Computed values

Crystal; Space group; System; Functional; Result; lab value
CuNi4Se5; Pnma, no. 62; -; r²SCAN+rVV10; atomic volume 16.5 A^3/atom; -
La2AlWN5; P21/c, no. 14; -; r²SCAN; atomic volume 15.3 A^3/atom; -
GaSbO4; P21212; no spin; r²SCAN; "mass density 6.67 g/cc; energy of cohesion 4.57 eV/atom"; GaSbO4 (tetragonal, P42/mnm): density 6.57 g/cm³
WN; Pnma; (001) surface; r²SCAN; specific surface energy 1.27 J m-2; -